First-principles data

[r2SCAN-D4//ωB97X-D3(BJ)] gaseous Fe(NO)2, name: dinitrosyliron (remark: not checked against measurements; an electronic state is unsure): vertical ionization energy = 8.28 eV
[B2GP-PLYP-D3(BJ)//ωB97X-D3(BJ)] gaseous MoCl5(NiPr2), name: pentachloro(diisopropylamido)molybdenum (remark: not checked against measurements): vertical ionization energy = 8.09 eV, vertical electron affinity EA_v = 3.35 eV, adiabatic electron affinity (EA_a) = 4.32 eV, VDE of the anion = 4.63 eV
[r2SCAN-D4//ωB97X-D3(BJ)] gaseous TeMe(NHtBu), name: (tert-butylamido)(methyl)tellurium (remark: not checked against measurements): vertical ionization energy = 7.55 eV, adiabatic electron affinity (EA_a) = 0.31 eV, VDE of the anion = 1.32 eV
[ωB97M-V//ωB97X-D3(BJ)] gaseous TeCl(NiPr2), name: chloro(diisopropylamido)tellurium (remark: not checked against measurements): vertical ionization energy = 8.07 eV, vertical electron affinity EA_v = 0.16 eV, adiabatic electron affinity (EA_a) = 1.49 eV, VDE of the anion = 3.12 eV
[CCSD(T)//ωB97X-D3(BJ)] gaseous GaF3(NCMe), name: (acetonitrile)trifluorogallium (remark: not checked against measurements): vertical ionization energy = 13.48 eV, IP_ad = 12.16 eV, adiabatic electron affinity (EA_a) = 1.08 eV, VDE of the anion = 2.73 eV
[r2SCAN-D4//ωB97X-D3(BJ)] gaseous TeCl(OtBu), name: (tert-butoxo)chlorotellurium (remark: not checked against measurements): vertical ionization energy = 7.99 eV, IP_ad = 7.88 eV, vertical electron affinity EA_v = 0.43 eV, adiabatic electron affinity (EA_a) = 2.04 eV, VDE of the anion = 3.03 eV
[r2SCAN-D4//ωB97X-D3(BJ)] gaseous CrO2(OH)(OtBu), name: (tert-butoxo)(hydroxo)dioxochromium (remark: not checked against measurements; the double hybrid and the other functionals disagree): vertical ionization energy = 10.10 eV, vertical electron affinity EA_v = 1.25 eV, adiabatic electron affinity (EA_a) = 2.24 eV, VDE of the anion = 3.01 eV
[CCSD(T)//ωB97X-D3(BJ)] gaseous CF3CHFCF3, name: 1,1,1,2,3,3,3-heptafluoropropane: vertical ionization energy = 13.91 eV, IP_ad = 12.53 eV
[CCSD(T)//ωB97X-D3(BJ)] gaseous Mo(MeCp)(NO), name: (methylcyclopentadienyl)(nitrosyl)molybdenum (remark: not checked against measurements; a ground state's spin is unsure; spin-contaminated): vertical ionization energy = 6.58 eV, IP_ad = 6.33 eV, vertical electron affinity EA_v = 1.19 eV, adiabatic electron affinity (EA_a) = 1.39 eV
[ωB97M-V//ωB97X-D3(BJ)] gaseous InMe2(iPr-amd), name: (N,N'-diisopropylacetamidinato)dimethylindium (remark: not checked against measurements): vertical ionization energy = 7.37 eV, IP_ad = 7.04 eV
[ωB97M-V//ωB97X-D3(BJ)] gaseous V(vinyl)4, name: tetravinylvanadium (remark: not checked against measurements): vertical ionization energy = 7.42 eV, adiabatic ionization energy (rearranged cation) = 4.67 eV, vertical electron affinity EA_v = 1.75 eV, adiabatic electron affinity (EA_a) = 2.25 eV, VDE of the anion = 2.56 eV
[ωB97M-V//ωB97X-D3(BJ)] gaseous Mg(OH)(Me-amd), name: (N,N'-dimethylacetamidinato)(hydroxo)magnesium (remark: not checked against measurements): vertical ionization energy = 7.82 eV, IP_ad = 7.58 eV
[PBE0-D3(BJ)//ωB97X-D3(BJ)] gaseous Zr(NHtBu)(OMe)3, name: (tert-butylamido)trimethoxozirconium (remark: not checked against measurements): vertical ionization energy = 7.79 eV, IP_ad = 7.23 eV
[PBE0-D3(BJ)//ωB97X-D3(BJ)] gaseous PdMe2(PMe3), name: dimethyl(trimethylphosphine)palladium (remark: not checked against measurements): vertical ionization energy = 7.42 eV, adiabatic ionization energy (rearranged cation) = 5.48 eV, adiabatic electron affinity (EA_a) = 0.31 eV, VDE of the anion = 0.67 eV
[r2SCAN-D4//ωB97X-D3(BJ)] gaseous IrS2, name: iridium disulfide (remark: not checked against measurements; this method's vertical and adiabatic electronic energies are in an impossible order, so at least one is poor): vertical ionization energy = 8.93 eV
[PBE0-D3(BJ)//ωB97X-D3(BJ)] gaseous SeMe(tBu), name: (tert-butyl)(methyl)selenium: vertical ionization energy = 7.92 eV
[PBE0-D3(BJ)//ωB97X-D3(BJ)] gaseous HfCl3(hmds), name: (bis(trimethylsilyl)amido)trichlorohafnium (remark: not checked against measurements): vertical ionization energy = 9.01 eV, IP_ad = 8.54 eV, vertical electron affinity EA_v = 0.21 eV, adiabatic electron affinity (EA_a) = 0.87 eV, VDE of the anion = 1.86 eV
[ωB97M-V//ωB97X-D3(BJ)] gaseous W(CO)5(py), name: pentacarbonyl(pyridine)tungsten (remark: not checked against measurements; far from the other functionals): vertical ionization energy = 7.07 eV, IP_ad = 6.86 eV
[ωB97M-V//ωB97X-D3(BJ)] gaseous ZrCl3(dmae), name: trichloro(2-dimethylaminoethoxo)zirconium (remark: not checked against measurements): vertical ionization energy = 10.40 eV, adiabatic ionization energy (rearranged cation) = 8.42 eV, vertical electron affinity EA_v = 0.30 eV, adiabatic electron affinity (EA_a) = 0.89 eV, VDE of the anion = 1.37 eV
[ωB97M-V//ωB97X-D3(BJ)] gaseous PCl2(hmds), name: (bis(trimethylsilyl)amino)dichlorophosphine (remark: not checked against measurements): vertical ionization energy = 9.10 eV, IP_ad = 8.21 eV, adiabatic electron affinity (EA_a) = 1.10 eV, VDE of the anion = 3.38 eV
[CCSD(T)//ωB97X-D3(BJ)] gaseous ReI5, name: rhenium pentaiodide (remark: not checked against measurements; includes a large, rough spin-orbit shift): vertical ionization energy = 8.11 eV
[CCSD(T)//ωB97X-D3(BJ)] gaseous SiEt(OMe)3, name: ethyltrimethoxysilane (remark: not checked against measurements): vertical ionization energy = 10.19 eV, IP_ad = 9.02 eV
[CCSD(T)//ωB97X-D3(BJ)] gaseous AlMe2(NHtBu), name: (tert-butylamido)dimethylaluminium: vertical ionization energy = 8.64 eV
[ωB97M-V//ωB97X-D3(BJ)] gaseous NbPhCl4, name: tetrachloro(phenyl)niobium (remark: not checked against measurements): vertical ionization energy = 9.21 eV, IP_ad = 8.68 eV, vertical electron affinity EA_v = 2.64 eV, adiabatic electron affinity (EA_a) = 3.05 eV, VDE of the anion = 3.27 eV